First-principles data

Task: estimate the GGA-PBE result for Al4AsPS3 (space group P-6m2) (remark: doubtful: the cell and its end members may not have kept one structure).
Answer: mixing enthalpy with respect to P-6m2 Al4P2S3 and P-6m2 Al4As2S3 14.56 meV per atom